Computed values

LiLa2ReO6 in P21/c | DFT (PBE) | ρ_calc: 7.36 g/cm³ | ΔE vs. competing phases: 66 meV/atom | cohesive energy: 6.26 eV per atom
chalcopyrite CuGaTe2 in I-42d | DFT (PBE) | ρ_calc: 5.71 g/cm³ | ΔE vs. competing phases: -47 meV/atom | cohesive energy: 3.03 eV per atom [measured: density = 5.99 g/cm³ (chalcopyrite), cohesive energy = 3.239 eV per atom (heat of atomization)]
Ba2Pb5Bi in I4/mmm | DFT (r2SCAN) | ρ_calc: 9.38 g/cm³ | ΔE vs. competing phases: 40 meV/atom | cohesive energy: 3.04 eV per atom | total density of states (TDOS) at E_F: 0.49 per eV per atom
Cs3In2Cl9 in R-3c | r²SCAN+rVV10 | ρ_calc: 3.79 g/cm³ | ΔE vs. competing phases: -42 meV/atom | cohesive energy: 3.33 eV per atom
NaV2H7 in Cmcm | DFT (PBE) | ρ_calc: 3.19 g/cm³ | ΔE vs. competing phases: 49 meV/atom | cohesive energy: 2.89 eV per atom | total density of states (TDOS) at E_F: 0.32 per eV per atom
CaPtPb in P-62m | DFT (r2SCAN) | ρ_calc: 10.54 g/cm³ | ΔE vs. competing phases: -34 meV/atom | cohesive energy: 4.33 eV per atom | total density of states (TDOS) at E_F: 0.52 per eV per atom
Eu2GaO4 in I4/mmm | r²SCAN+rVV10 | ρ_calc: 8.24 g/cm³ | ΔE vs. competing phases: -62 meV/atom | cohesive energy: 5.70 eV per atom | total density of states (TDOS) at E_F: 1.10 per eV per atom
LiReMn2H6 in R-3 | r²SCAN+rVV10 | ρ_calc: 6.54 g/cm³ | cohesive energy: 3.19 eV per atom
Li4Mn5O11 in P-1 | r²SCAN+U | ρ_calc: 4.23 g/cm³ | ΔE vs. competing phases: 70 meV/atom
antiperovskite Sc3AlN | DFT (r2SCAN) | ρ_calc: 3.42 g/cm³ | ΔE vs. competing phases: -81 meV/atom | cohesive energy: 5.29 eV per atom | total density of states (TDOS) at E_F: 0.48 per eV per atom
LiAlO2 in P41212 | DFT (r2SCAN) | ρ_calc: 2.63 g/cm³ | ΔE vs. competing phases: 14 meV/atom | cohesive energy: 5.67 eV per atom [measured: density = 2.55 g/cm³ (γ)]
stannite Cu2HgGeTe4 in I-42m | r²SCAN+rVV10 | ρ_calc: 6.71 g/cm³ | ΔE vs. competing phases: 1 meV/atom | cohesive energy: 3.01 eV per atom [measured: density = 6.743 g/cm³ (tetragonal, calculated from X-ray cell)]